First-principles data

OH-terminated α-cristobalite SiO₂(101) with 4.9 single Si-OH groups per nm², band of the O-H stretch of hydrogen-bonded OH bonded to Si (one mode per cell) at the reacting site after the step O-MoCl3(OH)* + H2O → O-MoCl2(OH)2* + HCl (earlier: MoCl5 binds at O-H and loses Cl as HCl, then H2O replaces the grafted group's Cl with OH, releasing HCl), A_cell = 1.6 nm² / rev-vdW-DF2 (remark: the product may have lower forms) / ⟨d⟩ of the stretching bonds 0.985 Å